Computed values

compound; space group; case; theory; volume that one added Si atom takes up [Å³]; change of the cell's net moment with one Si atom added [μB]
wurtzite cadmium telluride; -; interstitial Si atom (Si_{i}); r2SCAN+rVV10; 15.5; 0.00
TaMoC; C2/m, #12; interstitial Si atom (Si_{i}); r2SCAN meta-GGA; 16.2; 0.00